4H-SiC, lead on the carbon site (Pb_C), 4H, C h-site, charge state 0, defect density 1e20 cm-3, 300 K, BTE-RTA
functional: HSE06 (partly with r²SCAN force constants) + T-matrix and Boltzmann transport
remark: the same calculation in r2SCAN missed its lab check; from a small supercell, whose images affect the defect strongly
vibrational frequency below which modes carry 50% of the phonon heat flux: 5.8 THz
cutoff phonon mean free path for 50% accumulation of κ_lat: 100 nm

zinc-blende GaAs in F-43m, interstitial O, charge -2, no free-carrier scattering, 1e20 defects/cm³, 300 K, relaxation-time approximation
functional: PBEsol (partly with r²SCAN force constants) + T-matrix and Boltzmann transport
remark: the same calculation in r2SCAN missed its lab check on dopants that give free carriers; the defect's scattering is probably a little low
vibrational frequency below which modes carry 50% of the phonon heat flux: 1.2 THz
cutoff phonon mean free path for 50% accumulation of κ_lat: 300 nm

diamond cubic Si in Fd-3m, interstitial Cr, charge +1, 5 unpaired electrons, no free-carrier scattering, 1e20 defects/cm³, 300 K, relaxation-time approximation
functional: PBEsol (partly with r²SCAN force constants) + T-matrix and Boltzmann transport
remark: the same calculation in r2SCAN missed its lab check on dopants that give free carriers; leaves out scattering by the defect's spin or reorientation
vibrational frequency below which modes carry 50% of the phonon heat flux: 1.5 THz
cutoff phonon mean free path for 50% accumulation of κ_lat: 1600 nm

zinc-blende Ge0.5Si0.5 in No. 216, lanthanum on the germanium site (La_Ge), ordered model, charge -1, La relaxed off the site, like an interstitial beside a vacancy, no free-carrier scattering, 1e20 defects/cm³, 300 K, relaxation-time approximation
functional: PBEsol (partly with r²SCAN force constants) + T-matrix and Boltzmann transport
remark: the same calculation in r2SCAN missed its lab check on dopants that give free carriers; from a small supercell, whose images affect the defect strongly; the real, disordered material conducts heat much less well; rough, as an atom is too loosely held to be harmonic
vibrational frequency below which modes carry 50% of the phonon heat flux: 1.1 THz
cutoff phonon mean free path for 50% accumulation of κ_lat: 280 nm